crystal, space group, functional, result
Hf4TiN4, I4/m, DFT-r2SCAN, magnetic moment per atom 0.0 μ_B/atom
ordered Ba0.5Ca2.5As2, "C2/m, monoclinic", r2SCAN+rVV10, energy above the convex hull 107 meV/atom; cohesive energy (E_coh) 3.85 eV atom⁻¹; crystallographic density D_x 3.45 g/cm^3